Task: estimate the binary-encounter-Bethe (BEB) theory on Hartree-Fock orbitals with an ωB97M-V threshold result for gaseous IrCl(CO)3 (name: tricarbonylchloroiridium) (remark: not checked against measurements; Hartree-Fock's electronic state may differ from DFT's).
Answer: total electron-impact ionization cross section at 70 eV 15.6 Å², total electron-impact ionization cross section at 100 eV 15.7 Å², total electron-impact ionization cross section at 200 eV 13.1 Å², total electron-impact ionization cross section at 500 eV 8.04 Å² and total electron-impact ionization cross section at 1000 eV 4.97 Å²

Q: What does binary-encounter-Bethe (BEB) theory on Hartree-Fock orbitals with an ωB97M-V threshold give for gaseous H2NCH2CH2NH2 (name: ethylenediamine) (remark: not checked against measurements)?
A: The total electron-impact ionization cross section at 70 eV is 10.4 Å², the total electron-impact ionization cross section at 100 eV is 10.2 Å², the total electron-impact ionization cross section at 200 eV is 8.24 Å², the total electron-impact ionization cross section at 500 eV is 4.88 Å² and the total electron-impact ionization cross section at 1000 eV is 2.97 Å².

Q: What does binary-encounter-Bethe (BEB) theory on Hartree-Fock orbitals with an ωB97M-V threshold give for gaseous SiH(NHMe) (name: hydrido(methylamido)silicon) (remark: not checked against measurements)?
A: The total electron-impact ionization cross section at 70 eV is 9.09 Å², the total electron-impact ionization cross section at 100 eV is 8.62 Å², the total electron-impact ionization cross section at 200 eV is 6.60 Å², the total electron-impact ionization cross section at 500 eV is 3.77 Å² and the total electron-impact ionization cross section at 1000 eV is 2.26 Å².

Q: What does binary-encounter-Bethe (BEB) theory on Hartree-Fock orbitals with an ωB97M-V threshold give for gaseous AuI2 (name: gold diiodide) (remark: not checked against measurements; Hartree-Fock's electronic state may differ from DFT's)?
A: The total electron-impact ionization cross section at 70 eV is 14.9 Å², the total electron-impact ionization cross section at 100 eV is 14.0 Å², the total electron-impact ionization cross section at 200 eV is 10.7 Å², the total electron-impact ionization cross section at 500 eV is 6.17 Å² and the total electron-impact ionization cross section at 1000 eV is 3.71 Å².